Calculated properties

Q: What does HSE03 give for a 2D sheet of Al4InGaSe6 (remark: doubtful: it includes the strain energy of another functional's geometry)?
A: The energy of mixing from In5GaSe6 and Al5GaSe6 as such sheets is -5.427 meV/atom.